Calculated properties

1. the reaction Ir(acac)2* → Ir(CH3C(O)CC(CH3)O)(acac)* + H* on Ir(211), acac: acetylacetonate: rev-vdW-DF2 (remark: this method missed its lab check) activation energy from the adsorbed reactant 0.77 eV
2. the reaction Co(tmeda)(CH3)Cl* → Co(tmeda)Cl* + CH3* on Al/Co-terminated CoAl(110), tmeda: tetramethylethylenediamine: r²SCAN+rVV10//rev-vdW-DF2 (remark: the same calculation in rev-vdW-DF2 missed its lab check; the energy of spin polarization is rev-vdW-DF2's; the slab's lower magnetic state isn't used) activation energy from the adsorbed reactant 0.08 eV
3. reaction Ta((CH3)3CNH)(NH2)* → Ta((CH3)3CNH2)(NH)* on N-terminated ε-TaN(10-11): optB88-vdW//rev-vdW-DF2 (remark: the same calculation in rev-vdW-DF2 missed its lab check) activation energy from the adsorbed reactant 1.78 eV
4. the reaction Mo(N(CH3)2)4* → Mo(CH3NCH2)(N(CH3)2)3* + H* on Mo(110) precovered with 11.4 Si per nm², 1.75 nm² cell: optB88-vdW//rev-vdW-DF2 (remark: the same calculation in rev-vdW-DF2 missed its lab check on clean surfaces' barriers; includes a transfer of charge that depends on the cell, and is probably overstated) activation energy from the adsorbed reactant 0.56 eV
5. reaction Ti(N(CH3)2)Cl2* → Ti(N(CH3)2)Cl* + Cl* on Al-terminated γ-TiAl(110): optB88-vdW//rev-vdW-DF2 (remark: the same calculation in rev-vdW-DF2 missed its lab check) activation energy from the adsorbed reactant 0.49 eV
6. scission of CH4* into CH3* and H* on the (100) face of the δ phase of Ni2Si terminated by Ni (axes b < a < c): rev-vdW-DF2 (remark: this method missed its lab check) activation energy from the adsorbed reactant 0.83 eV, transition-state energy relative to the gas-phase reactant 0.58 eV
7. CH3CHC(C)O(ads) → CH2CHC(C)O(ads) + H(ads) on the Ru(10-15) surface: RPBE//rev-vdW-DF2 activation energy from the adsorbed reactant 0.64 eV
8. reaction C2* → 2 C* on Si-terminated C49-TiSi2(021) (axes a < c < b): optB88-vdW//rev-vdW-DF2 (remark: the same calculation in rev-vdW-DF2 missed its lab check) activation energy from the adsorbed reactant 0.83 eV